formula, space group, system, theory, remark, result, measured
BiGa2P, "I-42d, #122", "temperature: 300, mass of: Bi, mass: 70.0", "Boltzmann equation in r2SCAN+rVV10, with Bi's mass set to 70", -, "r2SCAN Boltzmann-transport lattice thermal conductivity κ_lat at 300 K, averaged over x, y and z, with the mass of one element artificially changed 19.80 W/mK; r2SCAN Boltzmann-transport lattice thermal conductivity κ_l along the best-conducting direction at 300 K after mass substitution on one element 20.22 W/mK; κ_lat along the lowest-conductivity axis (T = 300 K, BTE, r²SCAN, mass of one atomic species changed) 18.95 W/mK; ratio of maximum to minimum directional lattice thermal conductivity at 300 K from the Boltzmann transport equation with r2SCAN and an altered atomic mass for one element 1.07; direction-averaged κ_L at 300 K without isotope scattering (r2SCAN phonon BTE, modified atomic mass for one element) 20.13 W/mK; r²SCAN BTE mode-averaged phonon linewidth normalized by frequency at 300 K with mass substitution on one element 0.80 %", -
SnZnSrSe4, "Ama2, #40", -, r²SCAN, -, ΔH_f -1.10 eV per atom, -
Zn2Ni6Y3, "Im-3m, #229", -, r²SCAN, -, theoretical VBM–CBM gap 0.00 eV, -
Sc5AsTe5, "C2/m, #12", -, r2SCAN+rVV10, -, elastic shear modulus 41 GPa; elastic modulus 100 GPa, -
Au4Ta, "I4/mmm, #139", -, r²SCAN, -, ΔH_f -0.06 eV per atom, -
MnCa4Te5, "I-4, #82", -, r2SCAN+rVV10, without LO-TO splitting, top zone-centre optical mode 195 1/cm, -
AlAsO3(010) slab, "Pnma, #62", -, r2SCAN+rVV10, -, ionization potential 5.25 eV, -
NbW4Si10, I4/mmm, -, r²SCAN, -, ΔH_f -0.34 eV per atom, -
In3Te2Se2(0001) slab, "R-3m, #166", -, r2SCAN+rVV10, -, specific surface energy 0.15 J m⁻², -
delta3-MoN, -, -, r²SCAN, -, ΔH_f -0.51 eV per atom, MoN (phase not stated): formation enthalpy = -70 kJ/mol
Ti3GeO8, "C222, #21", -, r2SCAN+U+rVV10, -, bulk modulus B 202 GPa, -
ordered Mg0.5Zn0.5S, "P-4m2, #115", -, r2SCAN+rVV10, -, "lattice thermal conductivity κ_a at 300 K from r2SCAN BTE calculations 19.18 W/mK; κ_L along b at 300 K (r2SCAN, phonon BTE) 19.18 W/mK; lattice thermal conductivity along [001] at 300 K obtained by solving the BTE with r2SCAN force constants 15.45 W/mK; r2SCAN BTE mean free path Λ_50 at 50% thermal conductivity accumulation at 300 K 104.5 nm; isotopically pure average lattice thermal conductivity at 300 K (r2SCAN, BTE) 18.85 W/mK; τ_4ph⁻¹/τ_tot⁻¹ for heat-carrying modes (r2SCAN-BTE, T = 300 K) 10.1 %", -
LaMoO3, Pnma, temperature: 300, Boltzmann equation in r2SCAN+U, -, mean relative phonon linewidth at 300 K (r2SCAN+U) 2.2 %, -
C40 CrSi2, P6222, -, HSE, -, highest principal lattice thermal conductivity at 300 K from the Peierls–Boltzmann equation with the HSE06 hybrid functional 34.68 W/mK, -
GaNbScC, "P-6m2, #187", -, r²SCAN, -, magnetic moment 0.00 μB/atom, -
cubic V3Si(310) slab, -, -, r²SCAN, -, specific surface energy 2.60 J m⁻², -